Simulation summary

1. Rb₂SbB₃O₈ (space group P2₁/c): r²SCAN number of electrons in occupied 4p states per Rb atom 6.0, band center ε_4p − E_VBM of occupied Rb states -8.44 eV, number of electrons in occupied 5s states per Sb atom 0.7, band center ε_5s − E_VBM of occupied Sb states -8.75 eV, number of electrons in occupied 5p states per Sb atom 1.2, band center ε_5p − E_VBM of occupied Sb states -5.38 eV
2. V₃GeN (space group Cmcm): r²SCAN Bader volume averaged over V sites 10.1 Å^3, Bader volume averaged over Ge sites 18.6 Å^3, Bader volume averaged over N sites 9.6 Å^3
3. ZrBeCd (space group Cmcm): r²SCAN number of electrons in occupied 4d states per Zr atom 3.1, E_F-referenced center of mass of the occupied Zr 4d partial DOS -1.56 eV, number of electrons in occupied 4d states per Cd atom 9.9, E_F-referenced center of mass of the occupied Cd 4d partial DOS -9.25 eV
4. CaTiIr2Ge (space group I-4m2): r²SCAN ε_2^inter(3 eV) 13, ε_2^inter(5 eV) 11